Calculations on a Fe<sub>Ni</sub> center in CoPtNi<sub>2</sub> [P4/mmm, No. 123] (Fe doping level: 6.25%) with DFT-PBEsol yield a lattice constant a of 3.608 Å, a c lattice constant of 3.607 Å, a mean distance between the dopant and its 12 nearest neighbours of 2.552 Å and a relative change in mean atomic volume of 0.249 %.